DFT results

| Formula | Case | Functional | Remark | Substrate work function before coating [eV] |
|---|---|---|---|---|
| bare Ir(111) surface | ordered monolayer of the carboxylic acid C5H10O2 (R-COOH → RCOO* + ½ H2, R = butyl), grafting density 3.93 molecules/nm², 1 per simulation cell | rev-vdW-DF2 | not checked against measurements | 5.78 |